Q: What does rVV10 give for C14H14Cl2N2OZn (space group P-1)?
A: The ΔE_f is -0.3 eV per atom.

Task: estimate the r2SCAN result for Ru6TaTi5 (space group Cmmm).
Answer: ΔE_f -0.8 eV per atom

Q: What does WC give for CoCaGe (space group P4/nmm) (remark: doubtful: it includes the strain energy of another functional's geometry)?
A: The ΔE_f is -0.5 eV per atom.

Q: What does MACE-MPA-0 (machine-learned potential) give for CaSrGe4O10 (space group P1)?
A: The ΔE_f is -2.2 eV per atom.

Task: estimate the LDA result for AlGaIn4N6 (space group P3) (remark: doubtful: it includes the strain energy of another functional's geometry).
Answer: ΔE_f -0.5 eV per atom

Task: estimate the SG4 result for Ga4Nb2Hf (space group Immm).
Answer: ΔE_f -0.4 eV per atom

Task: estimate the r2SCAN result for Ga2Rh2ZrHfMg2 (space group P-4m2).
Answer: ΔE_f -0.5 eV per atom

Q: What does PBEsol give for Ir6CrNb (space group P4/mmm)?
A: The ΔE_f is -0.4 eV per atom.

Q: What does SCAN+rVV10 give for Pb2CdSn2S5 (space group R-3m) (remark: doubtful: it includes the strain energy of another functional's geometry)?
A: The ΔE_f is -0.5 eV per atom.

Task: estimate the SG4 result for Be4Cd2Se3Te3 (space group P3m1).
Answer: ΔE_f -0.4 eV per atom

Task: estimate the PBEsol result for Pt10TiTa (space group Pmmm).
Answer: ΔE_f -0.6 eV per atom

Task: estimate the r²SCAN+SOC result for Zn2BaSi (space group Cmcm).
Answer: ΔE_f -0.3 eV per atom

Task: estimate the SCAN result for Al3InBP5 (space group Cm) (remark: doubtful: it includes the strain energy of another functional's geometry).
Answer: ΔE_f -0.5 eV per atom

Q: What does PBEsol give for HfNbCSb (space group P-3m1)?
A: The ΔE_f is -0.7 eV per atom.

Task: estimate the SevenNet-0 (machine-learned potential) result for NbHf2Te6 (space group C2/m) (remark: doubtful: it includes the strain energy of another functional's geometry).
Answer: ΔE_f -0.7 eV per atom

Q: What does rev-vdW-DF2 give for VWTa2S8 (space group Imm2)?
A: The ΔE_f is -1.1 eV per atom.

Task: estimate the PBEsol result for RuYH6 (space group C2/m).
Answer: ΔE_f -0.2 eV per atom

Task: estimate the PBEsol result for CaPuO4 (space group R-3m).
Answer: ΔE_f -2.9 eV per atom

Task: estimate the LDA result for PbMg2S3 (space group P-3m1) (remark: doubtful: it includes the strain energy of another functional's geometry).
Answer: ΔE_f -1.2 eV per atom

Q: What does WC give for AlAgRu3W3 (space group Pmm2) (remark: doubtful: it includes the strain energy of another functional's geometry)?
A: The ΔE_f is 0.3 eV per atom.

Task: estimate the LDA result for Pb2VLiO6 (space group R3) (remark: doubtful: it includes the strain energy of another functional's geometry).
Answer: ΔE_f -1.9 eV per atom

Task: estimate the vdW-DF-C09 result for SnCuS3 (space group P21/m) (remark: doubtful: it includes the strain energy of another functional's geometry).
Answer: ΔE_f -0.3 eV per atom

Task: estimate the r2SCAN result for PbSiP2 (space group I-42d).
Answer: ΔE_f -0.1 eV per atom

Q: What does SOGGA give for MnSe (space group P63/mmc) (remark: not the ground state)?
A: The ΔE_f is -0.3 eV per atom.
In experiments on MnSe (α, Fm-3m), the formation enthalpy is -177.9 kJ/mol (298.15 K, evaluated from high-temperature and solubility data).

Task: estimate the rVV10 result for C36H30S6 (space group P-1).
Answer: ΔE_f 0.0 eV per atom

Task: estimate the PBEsol result for Nb3TiB4 (space group Pmm2).
Answer: ΔE_f -0.9 eV per atom

Q: What does PBEsol give for BiRhBaO6 (space group P-31m)?
A: The ΔE_f is -1.3 eV per atom.

Task: estimate the r2SCAN result for Mo2TiHfO10 (space group P-1).
Answer: ΔE_f -2.6 eV per atom

Q: What does MS-PBEl give for Sn2HgMgP4 (space group I-4)?
A: The ΔE_f is -0.2 eV per atom.

Task: estimate the HSE06 result for Cu2AgPt (space group Pmm2) (remark: doubtful: it includes the strain energy of another functional's geometry).
Answer: ΔE_f 0.0 eV per atom

Task: estimate the LDA result for RuScK2O6 (space group Fm-3m).
Answer: ΔE_f -2.2 eV per atom

Q: What does HSE06 give for Zn2Ba2Se3S (space group P1)?
A: The ΔE_f is -1.5 eV per atom.